Calculated properties

Crystal & Space group & Case & Theory & Remark & Formation energy [eV/atom] \\
\hline
La3Co2Ge4 & C2/m & - & SevenNet-0 (machine-learned potential) & - & -0.72 \\
In2Ga2Se3Te & Pm & sheet, 1 layer & r2SCAN+D3(BJ)-ATM & - & -0.55 \\
NaLi3H12Si8O24 & P1 & - & PBEsol & doubtful: the cell isn't fully relaxed & -2.12 \\
Ca2Pd3RhGe2P2 & C2 & - & BEEF-vdW & - & -0.75 \\
Sr2Cd2P3 & C2/m & - & r2SCAN & - & -0.88 \\
Hf2WSi2 & P4/mbm & - & r2SCAN+SOC & - & -0.75 \\
BaCuSe2 & P4/nmm & - & PBEsol & - & -1.15 \\
MgAl2Se4 & R-3m & two-dimensional crystal, number of layers: 1 & r2SCAN+D3(BJ) & - & -1.10 \\
Ca8AuBi5 & I-4 & - & HSE06 & - & -0.96 \\
LiCuGa2Se4 & I-42m & - & HSE06 & - & -0.83 \\
Ca8Y & I4/mmm & - & r2SCAN+SOC & doubtful: it includes the strain energy of another functional's geometry & 0.05 \\
HfGeO4 & P21/c & - & PBEsol & - & -2.64 \\
ordered In0.25Ga0.5Al0.25P & P-42m & - & MACE-MPA-0 (machine-learned potential) & - & -0.41 \\
Pb3ZnSSe3 & Amm2 & - & GAM & doubtful: it relaxed to a cell whose proportions differ from the given one's by over 8% & -0.41 \\
PdRhRu12 & P2/m & - & HSE06 & - & 0.15 \\
W3Mo2Ni & Amm2 & - & HSE06 & doubtful: it includes the strain energy of another functional's geometry & 0.20 \\